DFT results

Task: estimate the r2SCAN result for a (010)-oriented PtSnO<sub>4</sub> surface (space group Cmmm) (6.6 Å film) (remark: doubtful).
Answer: electron work function 6.42 eV

Task: estimate the HSE06 result for a (110)-oriented PtMgAs surface (space group F-43m) (6.4 Å film).
Answer: electron work function 4.34 eV

Q: What does r2SCAN give for the (100) surface of UMn4P2 (space group P42/mnm) (10.4 Å film) (remark: doubtful: the cells may be in different spin or electronic states, so their differences needn't come from the stated change)?
A: The electron work function is 4.54 eV.

Q: What does HSE03 give for a (110)-oriented RhFe<sub>4</sub>Zr<sub>5</sub> surface (space group P4/mmm) (8.9 Å film) (remark: doubtful)?
A: The electron work function is 4.06 eV.